[binary-encounter-Bethe (BEB) theory on Hartree-Fock orbitals with an ωB97M-V threshold] gaseous SiMe3(SMe), name: (methanethiolato)trimethylsilane (remark: this method missed its lab check): peak total electron-impact ionisation cross-section = 18.5 Å²
[binary-encounter-Bethe (BEB) theory on G0W0 levels//ωB97X-D3(BJ)] gaseous VMe2, name: dimethylvanadium (remark: not checked against measurements): peak total electron-impact ionisation cross-section = 11.8 Å², E(σ_max) for electron-impact ionization = 71 eV
[binary-encounter-Bethe (BEB) theory on G0W0 levels//ωB97X-D3(BJ)] gaseous Si(OEt), name: ethoxosilicon (remark: this method missed its lab check): peak total electron-impact ionisation cross-section = 11.2 Å²
[binary-encounter-Bethe (BEB) theory on G0W0 levels//ωB97X-D3(BJ)] gaseous PdF2, name: palladium difluoride (remark: not checked against measurements; a ground state's spin is unsure): peak total electron-impact ionisation cross-section = 7.77 Å², E(σ_max) for electron-impact ionization = 104 eV